Computed values

## Sc1 Sn3 in Cmcm, (100) surface
PET-MAD results
adsorption energy of whole NH3 by a learned potential, which relaxed the structures: -1.32 eV

## Bi1 La2 N1 in P4/nmm, (100) surface
PET-MAD results
adsorption energy of whole NH3 by a learned potential, which relaxed the structures: -0.96 eV

## SrCuGe in P63/mmc, (10-12) surface
PET-MAD results
adsorption energy of whole NH3 by a learned potential, which relaxed the structures: -0.66 eV